Calculated properties

Compound, Space group, Case, Functional, Remark, Result
gaseous NbF3, -, name: niobium trifluoride, binary-encounter-Bethe (BEB) theory on G0W0 levels//ωB97X-D3(BJ), not checked against measurements; a ground state's spin is unsure, 70 eV total electron ionisation (EI) cross-section 7.87 Å²; 100 eV total electron ionisation (EI) cross-section 8.23 Å²; 200 eV total electron ionisation (EI) cross-section 7.33 Å²; 500 eV total electron ionisation (EI) cross-section 4.75 Å²; 1000 eV total electron ionisation (EI) cross-section 3.00 Å²
AlN, -, "Y–N complex (Y_Al–N_i), charge 0, spin 1/2, about Cs symmetry, nucleus: Al with 4 N at 1.85 to 1.90 Å, 4.41 Å from the atom with the most spin, mean of 2 alike", HSE06 hybrid DFT, the isotropic part lacks core polarization, isotropic hyperfine parameter a for ²⁷Al 2.52 MHz; ²⁷Al anisotropic hyperfine constant b (A∥ = a + 2b) 0.49 MHz
rutile SnO2, P42/mnm, "substitutional Cu impurity at the Sn site (Cu_Sn), defect charge -1, spin moment 2 μB, concentration 1·10²⁰ cm⁻³, neglecting scattering by free electrons and holes", r²SCAN + T-matrix and Boltzmann transport, this method missed its lab check on dopants that give free carriers; the defect's scattering is probably a little low; leaves out scattering by the defect's spin or reorientation, ⟨τph-def⁻¹⟩ at 1.5 THz 0.55 ns⁻¹; ⟨τph-def⁻¹⟩ at 2 THz 1.8 ns⁻¹; ⟨τph-def⁻¹⟩ at 3 THz 18 ns⁻¹; ⟨τph-def⁻¹⟩ at 4 THz 48 ns⁻¹; ⟨τph-def⁻¹⟩ at 6 THz 44 ns⁻¹; ⟨τph-def⁻¹⟩ at 8 THz 39 ns⁻¹
polar Pca2₁ phase of Hf0.5Zr0.5O2 with 6.25 cat.% Ce, -, "Hf15Zr15Ce2O64 SQS supercell, one configuration, matched to the polar phase's (001) plane at +3% biaxial strain, own lowest-energy orientation", r²SCAN+rVV10, -, ECN(Ce) 6.6; mean interatomic distance from Ce to its bonded neighbors 2.281 Å; ECN(Hf) 6.5; mean interatomic distance from Hf to its bonded neighbors 2.141 Å; ECN(Zr) 6.5; mean interatomic distance from Zr to its bonded neighbors 2.155 Å
"second transition state in the aqueous oxidation of the Si-Si bond of SiH-Si at a corner of a ten-atom cage cut from silicon and capped with H, as on a (111) face (a cluster model of silicon) by peracetic acid with HF", -, "3 further explicit waters, etchant at 1 mol/L, its parts already together, multistep oxidation; at this point: Si-O forms, Si-Si breaks, O-O breaks and H transfer", ωB97M-V/SMD//B3LYP-D4, -, Wiberg bond index of the Si–Si bond to the leaving group 0.79; q_IAO(central Si) 0.42 e; charge of the departing Si atom in the intrinsic atomic orbital basis 0.21 e
HfF4 (100) surface, -, "ligand transfer F* + GaCl3 → Cl* + GaFCl2, which hands Cl to a top Hf atom (originally bonded to 6 F), A = 1.52 nm² per surface cell", rev-vdW-DF2//r²SCAN+rVV10, r2SCAN+rVV10 missed its lab check on barriers; a higher saddle may lie on the way, ΔE‡ relative to the adsorbed state 0.46 eV; transition-state energy relative to the separated reactants -0.52 eV; reverse activation barrier relative to the adsorbed products 0.05 eV; overall activation barrier including product desorption (maximum energy increase from any state to a subsequent one) 1.57 eV
amorphous InGaZnO_x (In/Ga/Zn molar ratio 2/1/2), -, "In atom (bonded to 5 O at 2.08 to 2.20 Å), defect-free, melt-quenched sample 5", r²SCAN with semicore states, "such values missed their lab check, which had only other elements; a learned potential made the glass", ¹¹⁵In C_Q 152 MHz
reaction SiBrCH3* → CH3* + SiBr* on Si/Ti-terminated C54-TiSi2(131) (axes a < b < c), -, -, r²SCAN+rVV10//rev-vdW-DF2, not checked against measurements, ΔE of reaction with adsorbates at infinite separation 0.59 eV